* cubic lanthanum rhodium silicide (La3Rh4Si4) in I-43m, No. 217: DFT-r2SCAN wavelength (dip in reflectance) 570 nm, reflectance (dip in reflectance) 42 %